DFT results

## gaseous W(CO)2(PH3)⁻, anion of: dicarbonyl(phosphine)tungsten
ωB97M-V//ωB97X-D3(BJ) results
spin degeneracy of the electronic ground state: 2

## gaseous Ir(SiH3), name: (silyl)iridium
ωB97X-D3(BJ) results
Ir Hirshfeld charge: 0.10 e
total charge of the silyl moiety in the Hirshfeld scheme: -0.10 e
Hirshfeld spin population ρ_spin(Ir): 1.98
spin population on the SiH3 fragment from Hirshfeld analysis: 0.02

## polar orthorhombic (Pca21) ZrO2 with Y on 6.25% of the cation sites and compensating vacancies on 1.56% of the O sites, (001) film at +2% biaxial strain, one quasi-random Zr30Y2O63 cell, lowest unconstrained path found for polarization reversal in 32 formula units
r2SCAN+rVV10 results
remark: not checked against measurements; the path passes a structure below both polar states
ΔEsw (switching barrier): 10.9 meV per formula unit

## CH3CHCH2/PtSi(011), Si-terminated, axes b < a < c
optB88-vdW//rev-vdW-DF2 results
remark: the same calculation in rev-vdW-DF2 missed its lab check on binding energies
free energy of adsorption with harmonic vibrational contributions at 200 °C and 10 Pa: -0.34 eV
free energy of adsorption with harmonic vibrational contributions at 300 °C and 10 Pa: -0.07 eV
free energy of adsorption with harmonic vibrational contributions at 400 °C and 10 Pa: 0.20 eV